When Ge5SiN8 [F-43m] (+1.5% strain applied along the [001] axis) is calculated with PET-MAD-S 1.6 (machine-learned potential), the atomic volume is 10 Å^3/atom.
When La2FeAlO6 [R-3] (+1% biaxial strain in the (0001) plane) is calculated with MACE-MPA-0 (machine-learned potential), the atomic volume is 12 Å^3/atom.
We ran PET-MAD-S 1.6+D3(BJ) (machine-learned potential) on TaNbN2 [Imm2] and found that its atomic volume is 11 Å^3/atom.
When CdSnZn2O4 [C2/m] is calculated with PBE, the atomic volume is 13 Å^3/atom.